Computed values

Task: estimate the r2SCAN+rVV10 result for bis(ethylcyclopentadienyl)ruthenium adsorbed on a full inhibitor layer of acetic acid (bound by AcOH + OH* → C2H3O2* + H2O; 5.7 per nm²) on Co native oxide surface model: wurtzite CoO(0001), 5.7 OH/nm², all bridging (supercell area of 1.40 nm²).
Answer: d_min(Ru_molecule–H_inhibitor) 3.05 Å, elevation of the precursor's Ru above the highest non-hydrogen atom of the undisturbed layer 3.0 Å and net molecular charge in the adsorbed state (Bader partitioning) 0.02 e

Q: What does r2SCAN+rVV10 give for bis(ethylcyclopentadienyl)ruthenium adsorbed on a full inhibitor layer of ethanethiol (bound by EtSH → C2H5S* + ½ H2; 6.3 per nm²), less one molecule per cell, on clean ruthenium (0001) surface (supercell area of 1.57 nm²)?
A: The d_min(Ru_molecule–H_inhibitor) is 3.10 Å, the elevation of the precursor's Ru above the highest non-hydrogen atom of the undisturbed layer is 3.0 Å and the net molecular charge in the adsorbed state (Bader partitioning) is 0.01 e.

Task: estimate the r2SCAN+rVV10 result for bis(ethylcyclopentadienyl)ruthenium adsorbed on a full inhibitor layer of acetic acid (bound by AcOH + OH* → C2H3O2* + H2O; 3.9 per nm²) on amorphous Ta2O5 with 4.7 OH per nm² (1.27 nm² cell) (remark: one patch of a glass that a learned potential made; the slab has a lower form).
Answer: d_min(Ru_molecule–H_inhibitor) 2.94 Å, elevation of the precursor's Ru above the highest non-hydrogen atom of the undisturbed layer 0.1 Å and net molecular charge in the adsorbed state (Bader partitioning) 0.04 e

Task: estimate the r2SCAN+rVV10 result for bis(ethylcyclopentadienyl)ruthenium adsorbed on a full inhibitor layer of butanethiol (bound by BuSH + OH* → C4H9S* + H2O; 3.0 per nm²) on hydroxylated m-ZrO2(-111), bridging OH coverage 4.5 nm⁻² (supercell area of 1.33 nm²).
Answer: d_min(Ru_molecule–H_inhibitor) 3.02 Å, elevation of the precursor's Ru above the highest non-hydrogen atom of the undisturbed layer 0.2 Å and net molecular charge in the adsorbed state (Bader partitioning) 0.02 e

Q: What does r2SCAN+rVV10 give for bis(ethylcyclopentadienyl)ruthenium adsorbed on a full inhibitor layer of pyridine (bound by pyridine → C5H4N* + ½ H2; 4.7 per nm²), less one molecule per cell, on clean copper (111) surface (supercell area of 1.48 nm²)?
A: The d_min(Ru_molecule–H_inhibitor) is 3.03 Å, the elevation of the precursor's Ru above the highest non-hydrogen atom of the undisturbed layer is 2.7 Å and the net molecular charge in the adsorbed state (Bader partitioning) is -0.01 e.

Q: What does r2SCAN+rVV10 give for (2,4-dimethylpentadienyl)(ethylcyclopentadienyl)ruthenium adsorbed on a full inhibitor layer of aniline (bound by aniline → C6H6N* + ½ H2; 4.5 per nm²) on clean TiN(100) surface (supercell area of 1.78 nm²) (remark: its electronic state is in doubt)?
A: The d_min(Ru_molecule–H_inhibitor) is 2.91 Å, the elevation of the precursor's Ru above the highest non-hydrogen atom of the undisturbed layer is 3.6 Å and the net molecular charge in the adsorbed state (Bader partitioning) is 0.01 e.

Q: What does r2SCAN+rVV10 give for bis(ethylcyclopentadienyl)ruthenium adsorbed on a full inhibitor layer of pyridine (bound by pyridine → C5H4N* + ½ H2; 4.6 per nm²) on clean molybdenum (110) surface (supercell area of 1.54 nm²)?
A: The d_min(Ru_molecule–H_inhibitor) is 3.00 Å, the elevation of the precursor's Ru above the highest non-hydrogen atom of the undisturbed layer is 3.0 Å and the net molecular charge in the adsorbed state (Bader partitioning) is 0.00 e.

Task: estimate the r2SCAN+rVV10 result for bis(ethylcyclopentadienyl)ruthenium adsorbed on a full inhibitor layer of aniline (bound by aniline + OH* → C6H6N* + H2O; 4.2 per nm²), less one molecule per cell, on Cu2O(100) with 5.6 bridging OH/nm² (model of native copper oxide) (supercell area of 1.43 nm²).
Answer: d_min(Ru_molecule–H_inhibitor) 2.79 Å, elevation of the precursor's Ru above the highest non-hydrogen atom of the undisturbed layer 1.4 Å and net molecular charge in the adsorbed state (Bader partitioning) 0.02 e